Simulation summary

rev-vdW-DF2 run on Si2H6 adsorbed on the Si-terminated (111) face of CoSi2 after preadsorption of 5.4 SiCl species per nm², 1.12 nm² cell finished: longest Si-H bond length within the adsorbate = 1.50 Å, Si-Si bond length within the adsorbate = 2.35 Å